DFT results

[DFT (PBEsol)] NbRu₅CoAl₅ (space group I-4m2): density of states within about 0.4 eV of the Fermi energy = 0.594 states/eV per atom, G_Hill = 113.6 GPa, aggregate Young's modulus Y (VRH) = 291.1 GPa, C11 = 378.2 GPa, C12 = 128.8 GPa, C13 = 153.7 GPa
[OFR2] W₂MoSiC₄ (space group P3m1), P3m1-type order, 30% pairs of dissimilar atoms: density of states within about 0.4 eV of the Fermi energy = 0.517 states/eV per atom
[r2SCAN+D3(BJ)] Nb₃Mo₁₃ (space group Amm2): density of states within about 0.4 eV of the Fermi energy = 0.521 states/eV per atom
[HSE06+D3(BJ)] C₂₀H₂₀F₆O₄PS₁₂ (space group P-1): density of states within about 0.4 eV of the Fermi energy = 0.062 states/eV per atom
[TM] Au4Ga4Se7Te (space group P3m1), on the lattice of In4Ga4Se7Te: density of states within about 0.4 eV of the Fermi energy = 0.567 states/eV per atom
[r2SCAN+SOC] CoIn2 (space group Fddd), +1.5% uniaxial strain along [001] (remark: doubtful: the average over energy may be far from the value at the Fermi level itself, and can even change the other way): density of states within about 0.4 eV of the Fermi energy = 0.868 states/eV per atom
[DFT-LDA] GdSn₃ (space group P4/mmm): density of states within about 0.4 eV of the Fermi energy = 0.467 states/eV per atom, largest local spin magnetic moment μ_spin = 7.282 μB
[HSE06 hybrid DFT] BaLuP2O8 (space group P-3m1), -2% biaxial strain in the (0001) plane: density of states within about 0.4 eV of the Fermi energy = 0.635 states/eV per atom, strain energy = 5.414 meV atom⁻¹, mean biaxial stress (tension positive) = -2.837 GPa
[r2SCAN meta-GGA] tongbaite (Cr₃C₂), 1.5 GPa: density of states within about 0.4 eV of the Fermi energy = 0.649 states/eV per atom
[HSE06 hybrid DFT] Sc₃UCo₆Ge₂ (space group P3m1), biaxially strained by +1% in the (0001) plane: density of states within about 0.4 eV of the Fermi energy = 0.524 states/eV per atom, strain energy = 2.135 meV atom⁻¹, mean biaxial stress (tension positive) = 2.241 GPa
[TM] SrCaFeGeO₆ (space group P4/nmm): density of states within about 0.4 eV of the Fermi energy = 0.188 states/eV per atom, electron spin polarization in an energy window around EF = -38.11 %, largest local spin magnetic moment μ_spin = 2.972 μB
[r2SCAN+rVV10] W2Mo2CrN5 (space group P3m1): density of states within about 0.4 eV of the Fermi energy = 0.651 states/eV per atom